Simulation summary

According to r2SCAN, Ag substituting for In in In in Im-3m (1 in 32) (remark: doubtful) has a ΔE_sub of -0.01 eV. According to PBEsol, a Mn(Cu) center in cuprite (Cu2O) (1 in 16) has a ΔE_sub of 0.15 eV. At the SevenNet-0 (machine-learned potential) level, O substituting for N in rock-salt ZrN in Fm-3m (1 in 16) shows a ΔE_sub of -1.37 eV. According to RPBE, a N(Ge) center in C3 Ge1 Si4 in No. 215 (1 in 4) (remark: doubtful: it includes the strain energy of another functional's geometry) has a ΔE_sub of -4.24 eV. According to PET-OMat-S (machine-learned potential), an Al(Si) center (site 2 of 6) in Ge1 Si3 Sn1 in No. 160 (1 in 18) has a ΔE_sub of 0.13 eV. At the PBE level, a Ge(P) center (4-fold site) in B1 In1 P2 in No. 160 (1 in 14) shows a ΔE_sub of 1.40 eV. According to PET-OMat-S (machine-learned potential), a Co(Si) center (next to 1 Ge and 3 Si) in Ge1 Si3 in No. 63 (1 in 24) has a ΔE_sub of 1.80 eV. According to r2SCAN+rVV10, a Pb(Sc) center (next to 2 Se and 4 Te) in Ge2 Sc2 Se1 Te4 in No. 8 (1 in 8) (remark: doubtful: it includes the strain energy of another functional's geometry) has a ΔE_sub of 2.85 eV. According to MACE-MPA-0+D3(BJ) (machine-learned potential), Cl substituting for O (4-fold site) in monoclinic ZrO2 in P21/c (1 in 16) has a ΔE_sub of 3.41 eV. According to PET-OMAD-S (machine-learned potential), Sc substituting for Hf in AlB2-type HfB2 in P6/mmm (1 in 8) has a ΔE_sub of 0.16 eV. According to SevenNet-l3i5 (machine-learned potential), Pt substituting for Ag in NiAg in R-3m (1 in 16) has a ΔE_sub of -0.40 eV. At the PBE level, Ga substituting for Si (site 3 of 5) in GeSi5N8 in Pm (1 in 10) (remark: doubtful: it includes the strain energy of another functional's geometry) shows a ΔE_sub of 3.41 eV.